First-principles data

## amorphous HfO2 with 6.7 OH per nm², HfCl4 adsorbed on a full inhibitor layer of butanoic acid (bound by nPrCOOH + OH* → C4H7O2* + H2O; 5.0 per nm²), 1.19 nm² cell, gas at 10 Pa
transition-state theory on HSE06-D3(BJ)//r2SCAN+rVV10 results
remark: not checked against measurements; one patch of a glass that a learned potential made; with estimated vibrations
log10(θ) at adsorption-desorption equilibrium for the intact molecule, 250 °C, reactions ignored: -8.1

## bare W(110), dicarbonyl(methylcyclopentadienyl)(nitrosyl)molybdenum adsorbed on a full inhibitor layer of butanethiol (bound by BuSH → C4H9S* + ½ H2; 6.1 per nm²), 1.48 nm² cell, gas at 10 Pa
transition-state theory on r2SCAN+rVV10 results
remark: not checked against measurements; with estimated vibrations
log10(θ) at adsorption-desorption equilibrium for the intact molecule, 250 °C, reactions ignored: -10.7

## bare Cu(111), TiI4 adsorbed on a full inhibitor layer of aniline (bound by aniline → C6H6N* + ½ H2; 5.4 per nm²), less one molecule per cell,, 1.48 nm² cell, gas at 10 Pa
transition-state theory on r2SCAN+rVV10 results
remark: not checked against measurements; with estimated vibrations
log10(θ) at adsorption-desorption equilibrium for the intact molecule, 400 °C, reactions ignored: -11.0

## dried amorphous SiO2, with strained, exposed Si and 1.4 free OH per nm², tricarbonyl(trimethylenemethane)ruthenium adsorbed on a full inhibitor layer of (dimethylamino)trimethylsilane (bound by SiMe3(NMe2) → SiC3H9* + C2H6N*; 0.7 per nm²), 1.45 nm² cell, gas at 10 Pa
transition-state theory on HSE06-D3(BJ)//r2SCAN+rVV10 results
remark: not checked against measurements; one patch of a glass that a learned potential made; the slab has a lower form; with estimated vibrations
log10(θ) at adsorption-desorption equilibrium for the intact molecule, 250 °C, reactions ignored: -6.9

## pristine (100) surface of TiN, RuO4 adsorbed on a full inhibitor layer of 1-octanethiol (bound by OctSH → C8H17S* + ½ H2; 5.6 per nm²), less one molecule per cell,, 1.78 nm² cell, gas at 10 Pa
transition-state theory on r2SCAN+rVV10 results
remark: not checked against measurements; the reference layer relaxed to a lower form; with estimated vibrations
log10(θ) at adsorption-desorption equilibrium for the intact molecule, 250 °C, reactions ignored: 0.0

## bare ruthenium(0001), (2,4-dimethylpentadienyl)(ethylcyclopentadienyl)ruthenium adsorbed on a full inhibitor layer of ethanol (bound by EtOH → C2H5O* + ½ H2; 5.7 per nm²), less one molecule per cell,, 1.57 nm² cell, gas at 10 Pa
transition-state theory on rev-vdW-DF2//r2SCAN+rVV10 results
remark: not checked against measurements; with estimated vibrations
log10(θ) at adsorption-desorption equilibrium for the intact molecule, 250 °C, reactions ignored: -10.7